formula  space group  system  theory  remark  maximum zone-center phonon frequency (no LO-TO splitting) [cm⁻¹]
MgHg4SSe4  R3m  -  PET-OMAD-S (machine-learned potential)  without LO-TO splitting  289
TiIrRhSn  I-4m2  -  DFT-LDA  without LO-TO splitting  262
ZnPtAl5  P4/mmm  -  DFT (PBEsol)  without LO-TO splitting  310
GaAl5SbAs5  P3m1  -  HSE06 hybrid DFT  without LO-TO splitting  391
LuAl  Pm-3m  -  SevenNet-l3i5 (machine-learned potential)  without LO-TO splitting  236
ZrHfZn  I4mm  on the lattice of ZrTiZn  HSE06 hybrid DFT  without LO-TO splitting  221
Ag2SnS2Se  Cmc2_1  -  r2SCAN meta-GGA  without LO-TO splitting  358
K2CaCdSb2  P-4m2  -  r2SCAN meta-GGA  without LO-TO splitting  209
MgGa4P4S  R3m  -  PET-MAD-S 1.6 (machine-learned potential)  without LO-TO splitting  417
Cu3PSe4  P-43m  -  SevenNet-l3i5 (machine-learned potential)  without LO-TO splitting  272
Sr2GeSe4  P2_1/m  -  DFT (PBEsol)  without LO-TO splitting  291
Rb2Cu2SSe  Amm2  -  r2SCAN meta-GGA  without LO-TO splitting  405
In2TaNbO8  P2  (010) plane strained biaxially by +1.5%  r2SCAN meta-GGA  without LO-TO splitting  801
Zr2Ti2GeSi  P4mm  under biaxial strain of +2% in the (001) plane, other dimensions fixed  HISS  without LO-TO splitting  340
CaMg2Ga2  I4/mmm  -  PET-OMat-S (machine-learned potential)  without LO-TO splitting  260
GaAl3P3Sb  Pmm2  at the lattice parameters of GaAl3P3As  r2SCAN meta-GGA  without LO-TO splitting  472